First-principles data

We ran DFT-r2SCAN on an isolated As solute atom in MnP-type PtGe and found that its E_sol(As) is 0.03 eV, its enthalpy of solution of As at saturation is 0.75 eV, its change in crystal volume on incorporating a single arsenic impurity is 2.0 Å3 and its heat of solution at saturation minus that from the element is 0.72 eV.
When an isolated As solute atom in CaF2-type CoSi2 is calculated with DFT-PBEsol, the E_sol(As) is 0.49 eV, the enthalpy of solution of As at saturation is 0.58 eV, the change in crystal volume on incorporating a single arsenic impurity is 2.7 Å3 and the heat of solution at saturation minus that from the element is 0.08 eV.
When an isolated As solute atom in Fe1 Ge1 (Immm, orthorhombic) is calculated with DFT-r2SCAN, the E_sol(As) is -0.37 eV, the enthalpy of solution of As at saturation is -0.22 eV, the change in crystal volume on incorporating a single arsenic impurity is 0.4 Å3 and the heat of solution at saturation minus that from the element is 0.15 eV.
When an isolated As solute atom in Hf2 Ni3 Si5 (Ibam, orthorhombic) is calculated with DFT-r2SCAN, the E_sol(As) is 1.04 eV, the enthalpy of solution of As at saturation is 1.58 eV, the change in crystal volume on incorporating a single arsenic impurity is 3.6 Å3 and the heat of solution at saturation minus that from the element is 0.54 eV.